| crystal | symmetry | case | theory | remark | highest-frequency Γ mode without LO–TO splitting [cm-1] |
|---|---|---|---|---|---|
| Ba4N2HBr | R-3m, rhombohedral | (0001) biaxial strain, ε = +1.5% | DFT-r2SCAN | without LO-TO splitting | 711 |
| Zn2AgPt | Fm-3m, cubic | - | N12 | without LO-TO splitting | 169 |
| NiCuMo2Ti8 | I4/mmm, tetragonal | - | PET-OMat-S (machine-learned potential) | without LO-TO splitting | 245 |
| CoNiO2 | R-3m, rhombohedral | biaxially strained by +3.6% in the (0001) plane, cell otherwise fixed | DFT-r2SCAN | without LO-TO splitting | 704 |
| KBrCl2 | R-3m, rhombohedral | lattice fixed to that of RbBrCl2 | vdW-DF2 | without LO-TO splitting | 230 |
| Tl2MgCa | Fm-3m, cubic | - | DFT-PBEsol | without LO-TO splitting | 163 |
| Zr3S5Te | P3m1, trigonal | under 1.5 GPa | rVV10 | without LO-TO splitting | 331 |
| Ga5P4Sb | I-4m2, tetragonal | lattice fixed to that of In5P4Sb | GFN1-xTB (tight binding) | without LO-TO splitting | 262 |